r²SCAN gives an isolated [2-1-10] wire in vacuum, 0.76 nm in diameter, of Pt2Al3 in #164 (12 atoms per unit cell, composition Al7Pt5, T = 300 K, transport along the wire axis) (remark: not checked against measurements; very sensitive to the Fermi level) a conductance in the ballistic limit of 2.86 G₀, a conductance per unit cross-section in the ballistic limit of 0.488 ×10¹⁵ S/m², an area-normalized ballistic conductance relative to bulk of 1.01 and a CRTA conductivity divided by the bulk value at identical τ of 0.591.

r2SCAN on HSE06 geometries predicts that a complex of silicon on the hafnium site and hydrogen in an interstitial position (Si_Hf–H_i) in zircon-type hafnium orthosilicate (charge +2, spin 1/2, about C1 symmetry, nucleus: Si with 4 O at 1.58 to 1.67 Å, 1.67 Å from the atom with the most spin) (remark: the isotropic part lacks core polarization) has a Fermi-contact hyperfine coupling a for silicon-29 of 27.4 MHz and a b(²⁹Si) (A∥ = a + 2b) of -0.47 MHz.

r²SCAN gives polar orthorhombic (Pca21) HfO2 with Gd on 6.25% of the cation sites and compensating vacancies on 1.56% of the O sites ((111)-oriented film at +3% epitaxial strain, biaxial, one Hf30Gd2O63 special quasirandom structure, uniform switching through the t-phase) (remark: not checked against measurements; the tetragonal structure is no minimum here, so the path may pass by others) a barrier height for polarization switching of 31.2 meV per formula unit, an E_reversed − E_initial (dopants fixed in place) of 16.9 meV per formula unit and a switched charge density along c divided by two (Ps) of 34.5 μC/cm2.

ωB97M-V without VV10//ωB97X-D3(BJ) gives gaseous NbF5(NCMe) (name: (acetonitrile)pentafluoroniobium) (remark: not checked against measurements) a mean electronic polarisability at zero frequency of 10.7 Å³.

PBEsol on r2SCAN geometries gives vacancy-assisted antimony migration in dinickel silicide in #62 (Sb_Ni + V_Ni start, lowest-energy pair with Sb on the Si site, axes b < a < c) (remark: not checked against measurements; the host rearranges differently round the pair and the lone vacancy) a solute–vacancy binding energy (positive = attractive) of 0.68 eV.

GGA-PBEsol predicts that the band of the antisymmetric Ru-C stretch of CH bonded to two C and two Ru (mixed with the antisymmetric Ru-C stretch of CH bonded to two C and Ru; one mode per cell) at the reacting site after the step RuCp2 → C10H9Ru* + H* (RuCp2 dissociates at a C-H bond of a ring) on bare Ru(0001) (1.0 nm² cell) (remark: not checked against measurements; the product may have lower forms) has a surface-normal component of the infrared intensity per cell of 0.6 km/mol.

r2SCAN+rVV10 on r2SCAN geometries gives an extra Co atom in amorphous Y2Si2O7 (mean over cells' lowest sites) (remark: not checked against measurements; a learned potential made the glass) a triple donor level (3+/2+) above Ev of 0.42 eV, a double donor level (2+/1+) above Ev of 2.72 eV and a transition level (1+/1-) above Ev of 3.50 eV.

ωB97X-D3(BJ) predicts that TiBr3I + HI → TiBr2I2 + HBr (gas-phase protonolysis) has a length of the reacting Ti–Br bond in the first reactant of 2.30 angstrom, a MBO(Ti–Br) for the reacting bond in the first reactant of 1.24, an atomic charge of Ti in the first reactant from Hirshfeld population analysis of 0.27 e, a bond distance d(H–I) (reactant 2, reacting bond) of 1.61 angstrom and a Mayer bond order of the reacting H-I bond in the second reactant of 0.99.

r2SCAN+rVV10//rev-vdW-DF2 predicts that the reaction SiI* + H* → HI* + Si* on Si-terminated TaSi2(10-12) precovered with 7.9 Si per nm² (slab area 1.53 × 10⁻¹⁴ cm² per cell) (remark: not checked against measurements; the surface itself rearranges) has a reaction energy for separately adsorbed reactants and products of 1.27 eV.

transition-state theory on HSE06-D3(BJ)//r2SCAN+rVV10 with a ωB97M-V cluster correction gives the reaction O-H* + ZnMe2 → O-ZnMe* + CH4 (first ligand exchange) on α-cristobalite SiO2(101) with 4.9 single silanols per nm² (1.63 nm² cell) (remark: r2SCAN+rVV10 missed its lab check on barriers) a common logarithm of the rate coefficient in s⁻¹ for reaction from the adsorbed state at T = 300 °C of 6.6 and a common logarithm of the rate coefficient in s⁻¹ for reaction from the adsorbed state at T = 400 °C of 7.5.

r2SCAN molecular dynamics predicts that a recoiling Ga atom in GaN in P63mc (wurtzite structure, bonded to 4 N, 192-atom cell at 0 K, kicked along [-0.7 1 -0.3 0.12], 50° from pointing at a bonded neighbour, on a line that passes 0.8 Å from the Ga atom 3.1 Å ahead) has a largest single-atom E_kin excluding the struck atom, following a recoil of 32.6 eV of 7.3 eV and a largest single-atom E_kin excluding the struck atom, following a recoil of 35.7 eV of 8.1 eV.

RPBE//rev-vdW-DF2 predicts that surface decomposition of AlClF2* to AlF2* + Cl* on the Al termination of NiAl(100) (remark: this method puts whole depositions too far uphill) has a reaction energy for separately adsorbed reactants and products of -0.01 eV.

r2SCAN+rVV10 gives the reaction N-AlH2(NMe3)* + NH3 → N-AlH(NH2)(NMe3)* + H2 (co-reactant's ligand exchange; following N-H* + AlH3(NMe3) → N-AlH2(NMe3)* + H2; the grafted Al is bonded to one N and two NH2 of the surface) on (10-10) surface of AlN with one NH2 group on each outermost aluminum atom and one hydrogen atom on each outermost nitrogen atom (simulation box cross-sectional area: 0.93 nm2) (remark: this method missed its lab check on barriers) a reaction barrier with respect to the adsorbed initial state of 0.77 eV, an ETS relative to the separated reactants of 0.29 eV, a reverse barrier from the adsorbed products of 1.06 eV and an effective activation barrier E_eff (maximum height of any state above any preceding state, desorption included) of 0.77 eV.

ωB97M-V//r2SCAN+rVV10 predicts that the reaction Mn* + 2 Cl* + H2O(g) → Mn vacancy + MnCl(OH)(g) + HCl(g) at a top Mn atom (originally bonded to 5 Cl) on (10-14)-oriented MnCl2 surface (periodic surface cell, 1.58 nm² in area) (remark: r2SCAN+rVV10 missed its lab check on which materials etch) has a ΔE_overall per atom removed of 3.99 eV.

r2SCAN+rVV10 predicts that Ca-doped wurtzite Zn0.67Mg0.33O with Ca on 16.7% of cation sites (relaxed lattice parameters and positions (zero stress), one Zn24Mg16Ca8O48 SQS, no configurational averaging) (remark: not checked against measurements) has an open-circuit longitudinal sound velocity along the c axis of 6.45 km/s.

r2SCAN on HSE06 geometries predicts that a complex of a silicon-for-gallium substitution and a silicon-for-gallium substitution (Si_Ga–Si_Ga) in zinc-blende gallium(III) phosphide (q = +1, S = 1/2, approximately C_2v symmetry) has a total net spin on gallium atoms of 0.23 electrons, a total net spin on phosphorus atoms of 0.43 electrons and a total net spin on silicon atoms of 0.33 electrons.

RPBE on r2SCAN geometries gives Cr on Nb's site in Nb2N in P-31m (remark: not checked against measurements) a Cr impurity formation energy, referenced to bulk Cr and bulk Nb of 1.39 eV.

r²SCAN gives amorphous Ti42Si8N50 with one added Be atom (largest interstitial voids as initial sites, relaxed, arithmetic mean over sites) (remark: a learned potential made the glass) a local moment on the Be atom at the top of the lowest migration barrier of 0 Bohr magnetons and a Be nearest-neighbor distance in the transition state of the easiest hop of 1.61 angstrom.

r2SCAN+rVV10 gives a single adsorbed silver atom on (110)-oriented molybdenum strained 1.5% in biaxial tension a shortest interatomic distance to Mo at the equilibrium adsorption site (lowest in energy) of 2.74 angstrom, an adatom height at the lowest-energy site, relative to the outermost atom of the clean surface of 2.17 angstrom, an atoms-in-molecules (AIM) charge at the lowest-energy site of -0.27 e and an absolute Hirshfeld spin moment of the adatom at its most stable site of 0.00 Bohr magnetons.

r²SCAN gives fluorine substituting for oxygen in amorphous gallium zinc oxide with Ga:Zn = 1:5 (site: O, original bonds: O–Ga 1.80 Å, O–Ga 1.82 Å, O–Zn 1.96 Å) (remark: a learned potential made the glass; not checked against measurements; one site in one model; includes a lasting rearrangement of the glass) a Fermi level, counted upwards from the conduction band minimum, at which the ion takes two electrons and parts into a neutral O vacancy and a distant ion (charge +1) of 0.66 eV.

r2SCAN molecular dynamics gives one impact of a neutral 25 eV Ar atom on β-Si3N4(0001), 6.0 nm⁻² NH2 + 6.0 nm⁻² NH, + 2.7 nm⁻² HCl (normal impact, aimed 0.1 Å from the top Si atom, perpendicular distances of the path 1.66 Å to H 4.3 Å above the top and 1.73 Å to N 3.3 Å above the top, slab temperature 0 K, depth zero at the host's highest atom, positive into the slab, negative above) (remark: the total energy wasn't well conserved; one trajectory, not a mean) a kinetic energy (KE) of the substrate atoms at a simulation time of 37.7 fs of 2.22 eV, a kinetic energy (KE) of the substrate atoms at a simulation time of 44.3 fs of 1.76 eV, a kinetic energy (KE) of the substrate atoms at a simulation time of 54.4 fs of 5.69 eV, a kinetic energy (KE) of the substrate atoms at a simulation time of 71.3 fs of 10.62 eV, a kinetic energy (KE) of the substrate atoms at a simulation time of 137.3 fs of 9.01 eV and a kinetic energy (KE) of the substrate atoms at a simulation time of 242 fs of 6.81 eV.

r2SCAN+rVV10 gives the reaction O-H* + (O)2GaMe* → (O)3Ga* + CH4 (later ligand exchange; following O-H* + GaMe3 → O-GaMe2* + CH4 and then O-H* + O-GaMe2* → (O)2GaMe* + CH4; the grafted Ga is bonded to two O and one OH of the surface) on hydroxylated α-Al2O3(0001), with 15.3 bridging OH per nm² (simulation box cross-sectional area: 1.37 nm2) (remark: this method missed its lab check on barriers) a barrier height ΔE‡ of 1.61 eV and a reverse barrier from the adsorbed products of 1.24 eV.

r²SCAN predicts that substitutional Zr on the Ta site in amorphous Ta40W35Si25 (averaged over the different sites) (remark: a learned potential made the glass) has a Zr Bader charge of 1.29 e, a volume of the Bader basin of Zr of 13.1 Å³, a local magnetic moment of Zr of 0 Bohr magnetons and a nearest-neighbor distance of Zr of 2.59 angstrom.

rev-vdW-DF2 predicts that an ordered monolayer of the carboxylic acid C5H10O2 (R-COOH → RCOO* + H*, R = butyl, H* on a surface anion) on bare wurtzite ZnO(10-10) (4.47 molecules per nm², 3 per cell) (remark: this kind of calculation missed its lab check) has a monolayer thickness d between the uppermost atoms of the uncoated substrate and of the molecules, neglecting H of 6.5 angstrom.